DFT results

transition-state theory on r2SCAN-D4//PBE0-D3(BJ) with Lindemann falloff gives the gas-phase reaction AlH2Cp → AlH + CpH (remark: the same calculation in ωB97M-V missed its lab check on main-group rates; the saddle lies below the separated products; a bond opens before this saddle, over an unknown barrier) a log10 of the upper-bound rate coefficient in s⁻¹ (300 °C, 100 Pa N₂ buffer gas) of -5.4.
a collision-limit estimate on CCSD(T)//PBE0-D3(BJ) with Lindemann falloff gives the gas-phase reaction Rh(CH2CHCHCH2)Cp → Rh(CH2CHCHCH2) + Cp (remark: not checked against measurements) a log10 of the upper-bound rate coefficient in s⁻¹ (300 °C, 100 Pa N₂ buffer gas) of -20.8.
a collision-limit estimate on r2SCAN-D4//PBE0-D3(BJ) with Lindemann falloff predicts that the gas-phase reaction Cu(hfac)2 → Cu(CF3C(O)CHCO)(hfac) + CF3 (hfac: hexafluoroacetylacetonate) (remark: not checked against measurements) has a log10 of the upper-bound rate coefficient in s⁻¹ (300 °C, 100 Pa N₂ buffer gas) of -6.6.
a collision-limit estimate on ωB97M(2)//PBE0-D3(BJ) with Lindemann falloff gives the gas-phase reaction CH3OH → CH2OH + H (remark: not checked against measurements) a log10 of the upper-bound rate coefficient in s⁻¹ (300 °C, 100 Pa N₂ buffer gas) of -21.7.
a collision-limit estimate on CCSD(T)//PBE0-D3(BJ) with Lindemann falloff gives the gas-phase reaction RuCp2 → Ru(cyclo[CCHCHCHCH])Cp + H (remark: not checked against measurements) a log10 of the upper-bound rate coefficient in s⁻¹ (300 °C, 100 Pa N₂ buffer gas) of -25.5.
a collision-limit estimate on CCSD(T)//PBE0-D3(BJ) with Lindemann falloff gives the gas-phase reaction WOCl4 → WCl4 + O (remark: not checked against measurements) a log10 of the upper-bound rate coefficient in s⁻¹ (300 °C, 100 Pa N₂ buffer gas) of -36.2.
a collision-limit estimate on ωB97M(2)//PBE0-D3(BJ) with Lindemann falloff gives the gas-phase reaction TaF3 → TaF2 + F (remark: not checked against measurements; a ground state's spin is unsure; the products need a change of spin) a log10 of the upper-bound rate coefficient in s⁻¹ (300 °C, 100 Pa N₂ buffer gas) of -42.6.
a collision-limit estimate on ωB97M(2)//PBE0-D3(BJ) with Lindemann falloff gives the gas-phase reaction Ir(hfac)(CO)2 → Ir(hfac)(CO) + CO (hfac: hexafluoroacetylacetonate) (remark: not checked against measurements) a log10 of the upper-bound rate coefficient in s⁻¹ (300 °C, 100 Pa N₂ buffer gas) of -8.2.
a collision-limit estimate on PBE0-D3(BJ) with Lindemann falloff predicts that the gas-phase reaction Al(CH3CH(CH3)O)I2 → Al(CH3CHO)I2 + CH3 (remark: not checked against measurements) has a log10 of the upper-bound rate coefficient in s⁻¹ (300 °C, 100 Pa N₂ buffer gas) of -12.5.
transition-state theory on r2SCAN-D4//PBE0-D3(BJ) with Lindemann falloff predicts that the gas-phase reaction Al(N(CH3)2)2(MeCp) → Al(cyclo[C(CH2)CHCHCHCH])(N(CH3)2) + HN(CH3)2 (remark: the same calculation in ωB97M-V missed its lab check on main-group rates; the saddle lies below the separated products) has a log10 of the upper-bound rate coefficient in s⁻¹ (300 °C, 100 Pa N₂ buffer gas) of -1.7.
a collision-limit estimate on PBE0-D3(BJ) with Lindemann falloff predicts that the gas-phase reaction Al(CH3O)(CH3)2 → Al(CH3O)(CH3) + CH3 (remark: not checked against measurements) has a log10 of the upper-bound rate coefficient in s⁻¹ (300 °C, 100 Pa N₂ buffer gas) of -12.4.
transition-state theory on CCSD(T)//PBE0-D3(BJ) with Lindemann falloff gives the gas-phase reaction Sc(N(CH3)2)3 → Sc(CH3NCH2)(N(CH3)2) + HN(CH3)2 (remark: the same calculation in ωB97M-V missed its lab check on main-group rates; the saddle lies below the separated products) a log10 of the upper-bound rate coefficient in s⁻¹ (300 °C, 100 Pa N₂ buffer gas) of -4.1.
a collision-limit estimate on ωB97M-V//PBE0-D3(BJ) with Lindemann falloff predicts that the gas-phase reaction cyclo[CH(CH2CH3)CH2CH2CH2CH2CH2] → cyclo[CH(CH2)CH2CH2CH2CH2CH2] + CH3 (remark: not checked against measurements) has a log10 of the upper-bound rate coefficient in s⁻¹ (300 °C, 100 Pa N₂ buffer gas) of -14.9.
a collision-limit estimate on r2SCAN-D4//PBE0-D3(BJ) with Lindemann falloff gives the gas-phase reaction RhCl3 → RhCl2 + Cl (remark: not checked against measurements; a ground state's spin is unsure; the products need a change of spin) a log10 of the upper-bound rate coefficient in s⁻¹ (300 °C, 100 Pa N₂ buffer gas) of -8.3.
a collision-limit estimate on r2SCAN-D4//PBE0-D3(BJ) with Lindemann falloff predicts that the gas-phase reaction ZrCl3 → ZrCl2 + Cl (remark: not checked against measurements; a ground state's spin is unsure) has a log10 of the upper-bound rate coefficient in s⁻¹ (300 °C, 100 Pa N₂ buffer gas) of -32.4.
transition-state theory on r2SCAN-D4//PBE0-D3(BJ) with Lindemann falloff gives the gas-phase reaction Cu(Me-amd) → CuH + CH3NC(CH3)NCH2 (Me-amd: N,N'-dimethylacetamidinate) (remark: the same calculation in ωB97M-V missed its lab check on main-group rates; the saddle lies below the separated products) a log10 of the upper-bound rate coefficient in s⁻¹ (300 °C, 100 Pa N₂ buffer gas) of 2.6.
a collision-limit estimate on ωB97M-V//PBE0-D3(BJ) with Lindemann falloff gives the gas-phase reaction Ru(CH2CHCHCH2)(PhEt) → Ru(CH2CHCHCH2) + PhEt (PhEt: ethylbenzene) (remark: not checked against measurements; unsure, as CCSD(T) disagrees) a log10 of the upper-bound rate coefficient in s⁻¹ (300 °C, 100 Pa N₂ buffer gas) of -7.5.
a collision-limit estimate on PBE0-D3(BJ) with Lindemann falloff predicts that the gas-phase reaction CHCNH2 → CHCNH + H (remark: not checked against measurements) has a log10 of the upper-bound rate coefficient in s⁻¹ (300 °C, 100 Pa N₂ buffer gas) of -15.9.
a collision-limit estimate on PBE0-D3(BJ) with Lindemann falloff predicts that the gas-phase reaction AlH2(iPr-amd) → AlH2(CH3CH(CH3)NC(CH3)NCHCH3) + CH3 (iPr-amd: N,N'-diisopropylacetamidinate) (remark: not checked against measurements; a structure keeps a stray imaginary mode) has a log10 of the upper-bound rate coefficient in s⁻¹ (300 °C, 100 Pa N₂ buffer gas) of -8.5.
a collision-limit estimate on r2SCAN-D4//PBE0-D3(BJ) with Lindemann falloff gives the gas-phase reaction MoOF3 → MoF3 + O (remark: not checked against measurements) a log10 of the upper-bound rate coefficient in s⁻¹ (300 °C, 100 Pa N₂ buffer gas) of -38.9.
a collision-limit estimate on PBE0-D3(BJ) with Lindemann falloff predicts that the gas-phase reaction Ir(MeCp)(chd) → Ir(cyclo[CH2CHCHCHCHCH])(MeCp) + H (chd: 1,3-cyclohexadiene) (remark: not checked against measurements) has a log10 of the upper-bound rate coefficient in s⁻¹ (300 °C, 100 Pa N₂ buffer gas) of -15.6.
a collision-limit estimate on ωB97M-V//PBE0-D3(BJ) with Lindemann falloff gives the gas-phase reaction SiH3Br → SiH3 + Br (remark: not checked against measurements) a log10 of the upper-bound rate coefficient in s⁻¹ (300 °C, 100 Pa N₂ buffer gas) of -20.6.
a collision-limit estimate on ωB97M-V//PBE0-D3(BJ) with Lindemann falloff gives the gas-phase reaction Al(C2H5)2(EtCp) → Al(C2H5)2 + EtCp (remark: not checked against measurements) a log10 of the upper-bound rate coefficient in s⁻¹ (300 °C, 100 Pa N₂ buffer gas) of -10.6.
a collision-limit estimate on ωB97M(2)//PBE0-D3(BJ) with Lindemann falloff gives the gas-phase reaction CH3CHCCCH2 → CH2CHCCCH2 + H (remark: not checked against measurements) a log10 of the upper-bound rate coefficient in s⁻¹ (300 °C, 100 Pa N₂ buffer gas) of -12.9.
a collision-limit estimate on r2SCAN-D4//PBE0-D3(BJ) with Lindemann falloff predicts that the gas-phase reaction Pt(CH3)2(cod) → Pt(CH3)(cod) + CH3 (cod: 1,5-cyclooctadiene) (remark: not checked against measurements) has a log10 of the upper-bound rate coefficient in s⁻¹ (300 °C, 100 Pa N₂ buffer gas) of -6.3.
a collision-limit estimate on ωB97M-V//PBE0-D3(BJ) with Lindemann falloff predicts that the gas-phase reaction CH3C(CH2)NH2 → CH2C(CH2)NH2 + H (remark: not checked against measurements) has a log10 of the upper-bound rate coefficient in s⁻¹ (300 °C, 100 Pa N₂ buffer gas) of -17.7.
a collision-limit estimate on PBE0-D3(BJ) with Lindemann falloff predicts that the gas-phase reaction CF3C(O)CCOH → CF3C(O)CCO + H (remark: not checked against measurements) has a log10 of the upper-bound rate coefficient in s⁻¹ (300 °C, 100 Pa N₂ buffer gas) of -7.8.
a collision-limit estimate on r2SCAN-D4//PBE0-D3(BJ) with Lindemann falloff predicts that the gas-phase reaction Al(CH3CH(CH2)CH3)F2 → AlF2 + CH3CH(CH2)CH3 (remark: not checked against measurements) has a log10 of the upper-bound rate coefficient in s⁻¹ (300 °C, 100 Pa N₂ buffer gas) of -8.7.
transition-state theory on r2SCAN-D4//PBE0-D3(BJ) with Lindemann falloff predicts that the gas-phase reaction Al(N(CH3)2)2(MeCp) → AlH(N(CH3)2)2 + cyclo[C(CH2)CHCHCHCH] (remark: the same calculation in ωB97M-V missed its lab check on main-group rates; a bond opens before this saddle, over an unknown barrier) has a log10 of the upper-bound rate coefficient in s⁻¹ (300 °C, 100 Pa N₂ buffer gas) of -4.2.
a collision-limit estimate on r2SCAN-D4//PBE0-D3(BJ) with Lindemann falloff gives the gas-phase reaction RhH(CO)4 → RhH(CO)3 + CO (remark: not checked against measurements) a log10 of the upper-bound rate coefficient in s⁻¹ (300 °C, 100 Pa N₂ buffer gas) of 5.5.
a collision-limit estimate on ωB97M-V//PBE0-D3(BJ) with Lindemann falloff predicts that the gas-phase reaction SiH3OCH(CH2N(CH3)2)(CH3) → CH3N(CH2)CH3 + SiH3OCHCH3 (remark: not checked against measurements) has a log10 of the upper-bound rate coefficient in s⁻¹ (300 °C, 100 Pa N₂ buffer gas) of -8.6.
a collision-limit estimate on ωB97M-V//PBE0-D3(BJ) with Lindemann falloff gives the gas-phase reaction Al(CH3CH2CH2CH2)(CH3)2 → Al(CH3CH2CH2CH2)(CH3) + CH3 (remark: not checked against measurements) a log10 of the upper-bound rate coefficient in s⁻¹ (300 °C, 100 Pa N₂ buffer gas) of -14.6.